Calculated properties

BaRh2Ga (space group R-3m, no. 166) / PET-OMAD-S (machine-learned potential) / lowest optical phonon at the zone centre (negative if imaginary) 52.05 cm⁻¹